Computed values

According to r2SCAN+U, RbNiVO4 (R-3) has a net moment of 0.00 μB per atom.
At the DFT (r2SCAN) level, IrPt3Si2 (P-4m2, tetragonal) shows a net moment of 0.00 μB per atom.
According to DFT (r2SCAN), KSc2Hf5N8 (R-3m, rhombohedral) has a net moment of 0.00 μB per atom.
At the DFT (r2SCAN) level, ZnSn3O7 (Cc, monoclinic) shows a net moment of 0.00 μB per atom.
At the DFT (r2SCAN) level, Pd3Cu (P-3m1) (remark: the magnetic order is undecided) shows a net moment of 0.12 μB per atom.
According to DFT (r2SCAN), Li7Zn4InSi4S16 (P2, monoclinic) has a net moment of 0.00 μB per atom.
According to r2SCAN+rVV10, Cs2MgTe2 (P42/mcm) has a net moment of 0.00 μB per atom.
At the DFT (r2SCAN) level, Cs2Rb2Ge4Ta2O15 (C2, monoclinic) shows a net moment of 0.00 μB per atom.
According to DFT (r2SCAN), Hf6PtCd (F4132, cubic) has a net moment of 0.00 μB per atom.
At the DFT (r2SCAN) level, Pt5Si4 (I4/m) shows a net moment of 0.00 μB per atom.
At the DFT (r2SCAN) level, Zr3O3N2 (Cm, monoclinic) shows a net moment of 0.00 μB per atom.
At the DFT (r2SCAN) level, SnIrCl5 (P21, monoclinic) shows a net moment of 0.00 μB per atom.
According to DFT (r2SCAN), LiBaThZnSi2 (P3m1, trigonal) (remark: the magnetic order is undecided) has a net moment of 0.10 μB per atom.
According to HSE06+D3, TaB17N18 (Cm, monoclinic) has a net moment of 0.00 μB per atom.
According to hybrid DFT (HSE06), Cs11TlBi4O12 (R3) has a net moment of 0.00 μB per atom.
According to r2SCAN+rVV10, SrBi2Se4 (Imma, orthorhombic) has a net moment of 0.00 μB per atom.